Q: What does r2SCAN+rVV10 give for F-for-O substitution in a freestanding monolayer of SnO (remark: such values missed their lab check)?
A: The trap level E$_t$ − E$_v$ (−/2−) is 3.82 eV, the trap depth E$_c$ − E$_t$ (−/2−) is -0.40 eV and the vacuum-referenced (-1/-2) charge transition level is -2.03 eV.

Task: estimate the r2SCAN with semicore states result for an O atom (bonded to 2 Ga and 1 Zn at 1.82 to 1.99 Å) in amorphous In-Ga-Zn-O (In:Ga:Zn = 1:1:2) (defect-free, quenched sample 2) (remark: such values missed their lab check; a learned potential made the glass).
Answer: ¹⁷O quadrupolar coupling constant C_Q 5.58 MHz

Q: What does one-shot HSE06 on r2SCAN+rVV10 orbitals and geometries give for a free-standing (101) slab of tetragonal (P42/nmc) ZrO$_2$ with 5 cation layers (indexed on a 3.6 × 3.6 × 5.2 Å cell, with 1 × (O replaced by 2 F) on each face per 45 Å² cell) (remark: this method missed its lab check; the k-mesh can miss a band edge)?
A: The average bulk-referenced IP of the two surfaces is 9.08 eV.

Q: What does HSE06-D3(BJ)//r2SCAN+rVV10 give for the reaction Mo(CO)6 → Mo(CO)5* + CO on a-SiO$_2$ (F coverage: 4.1 nm⁻²) (1.45 nm² cell) (remark: r2SCAN+rVV10 missed its lab check on barriers; one patch of a glass that a learned potential made; the saddle may be that of another motion; the slab has a lower form)?
A: The barrier height measured from the adsorbed state is 1.59 eV and the apparent barrier (transition state vs. separated reactants) is 0.84 eV.

Q: What does DFT (LDA) give for a bilayer of WSSe (S-W-Se from the bottom) on MoSSe (S-Mo-Se from the bottom) in AbA BaB stacking (sites lettered from the bottom, anions in capitals, strained to a common lattice) (remark: not checked against measurements)?
A: The VBM relative to the vacuum level above is -4.698 eV and the conduction-band minimum (CBM) measured from the upper-surface vacuum level is -3.635 eV.

Q: What does rev-vdW-DF2 give for *CH$_3$CH$_2$CH$_3$ → *CH$_3$CH$_2$CH$_2$ + *H over Ru(10$\bar{1}$5) (remark: this method missed its lab check)?
A: The E$_{TS}$ − E$_{IS}$, with the adsorbed reactant as initial state is 0.47 eV and the energy of the activated complex relative to the reactant in the gas phase is -0.20 eV.

Task: estimate the HSE06 on r2SCAN+rVV10 geometries result for the MoSSe-on-WSe$_2$ bilayer in metal-over-metal AbA CbC stacking (S-Mo-Se, S facing WSe$_2$) (sites lettered from the bottom, anions in capitals, strained to a common lattice) (remark: not checked against measurements).
Answer: valence band edge E$_v$(K) relative to the vacuum above the top surface -4.759 eV, contribution of layer 1 from the bottom to the valence band maximum 100 %, contribution of layer 2 from the bottom to the valence band maximum 0.00 %, CBM energy at the K point referenced to the top-surface vacuum level -3.819 eV, layer 1 contribution to the CBM (layers counted from the bottom) 0.00 % and layer 2 contribution to the CBM (layers counted from the bottom) 100 %

Q: What does hybrid DFT (HSE06) give for Ru$_\text{i}$ in hexagonal La$_2$O$_3$ (in the lowest form on its migration path) (remark: not checked against measurements)?
A: The relaxation volume ΔV$_{rel}$ of the +1 charge state, Fermi energy at the valence band edge is 11.3 Å^3 and the relaxation volume ΔV$_{rel}$ of the +1 charge state, Fermi energy at the conduction band edge is 12.1 Å^3.

Task: estimate the LAK result for B2 MgAg (space group Pm$\bar{3}$m, cubic) (r2SCAN structure).
Answer: Sharvin conductance per unit area through the (001) plane 0.793 ×10¹⁵ S/m², Sharvin conductance per unit area through the (110) plane 0.798 ×10¹⁵ S/m² and Sharvin conductance per unit area through the (111) plane 0.850 ×10¹⁵ S/m²

Task: estimate the r2SCAN+rVV10 result for a single Mo adatom on a 1-ML pseudomorphic Ru overlayer on Ta(110) (remark: not checked against measurements; the adatom is metastable, as it's lower once it enters or rearranges the surface; it may sink or react before it hops; the slab's magnetism may be an artefact; the clean slab's structure differs between functionals; the added element's arrangement is assumed).
Answer: hopping barrier along the easiest diffusion direction 0.535 eV

Q: What does transition-state theory on optB88-vdW//r2SCAN+rVV10 give for the reaction HfCp2Me2 → Hf(C5H5)2Me* + Me* (HfCp2Me2 = bis(cyclopentadienyl)dimethylhafnium) at a full inhibitor layer of acetylacetone (enol) (bound by Hacac → C5H7O2* + ½ H2; 2.7 per nm²), less one molecule per cell, on clean tungsten (110) surface (1.48 nm² cell, gas at 10 Pa) (remark: not checked against measurements; no saddle was found; the products lie above the transition state; with estimated vibrations)?
A: The log10(forward TOF / s⁻¹) at 250 °C, without the back reaction is 4.0.

Q: What does B2GP-PLYP-D3(BJ)//ωB97X-D3(BJ) give for the gas-phase dissociative electron attachment e⁻ + W(iPr)F5 → W(iPr)F4 + F⁻ (remark: not checked against measurements)?
A: The thermochemical onset at 0 K is 0.94 eV.